| compound | case | functional | remark | ¹⁷O NMR quadrupolar coupling parameter C_Q [MHz] |
|---|---|---|---|---|
| amorphous InGaZnO4 | O atom (bonded to 3 In; 3.02 Å from the defect) at an O vacancy holding two H (charge 0; as two H on metals; the missing O was bonded to 1 In, 1 Ga and 1 Zn; nearest metals Ga at 1.9 Å, Zn at 2.3 Å, In at 2.5 Å, Ga at 2.8 Å and Ga at 3.1 Å) | HSE06 on r2SCAN geometries | such values missed their lab check; a learned potential made the glass; includes a lasting rearrangement of the glass | 5.13 |